Calculated properties

## AgCuIn4 [No. 97], [001] axis strained by +3%, remaining dimensions unchanged
r2SCAN results
density of states N(E) averaged over approximately E_F ± 0.2 eV: 0.390 states/eV per atom
uniaxial stress (+ tensile, − compressive): 1.863 GPa

## VTa2NbC4 [No. 25], under uniaxial strain of -1.5% in the [100] direction
PBEsol results
remark: doubtful: the average over energy may be far from the value at the Fermi level itself, and can even change the other way
density of states N(E) averaged over approximately E_F ± 0.2 eV: 0.401 states/eV per atom

## W3HfSi5 [No. 8]
TPSS results
density of states N(E) averaged over approximately E_F ± 0.2 eV: 0.370 states/eV per atom

## Ga2InN3 [No. 164], in the Sc2InN3 lattice
PBE results
remark: doubtful
density of states N(E) averaged over approximately E_F ± 0.2 eV: 0.078 states/eV per atom

## Ti3In2Ga3 [P-6m2], on the lattice of Sc3In2Ga3
LDA results
density of states N(E) averaged over approximately E_F ± 0.2 eV: 0.837 states/eV per atom

## NaAuH2O2 [No. 6]
PBE results
density of states N(E) averaged over approximately E_F ± 0.2 eV: 0.112 states/eV per atom

## kappa-Fe3AlC [No. 221], under uniaxial strain of +1.5% in the [001] direction
PBE results
density of states N(E) averaged over approximately E_F ± 0.2 eV: 0.954 states/eV per atom
spin polarisation in the vicinity of the Fermi level: -53.83 %
maximum atom-resolved spin moment: 1.065 μ_B

## Au2PCl [No. 160]
PBEsol results
density of states N(E) averaged over approximately E_F ± 0.2 eV: 0.301 states/eV per atom
mean Fermi speed: 5.591 10⁵ m/s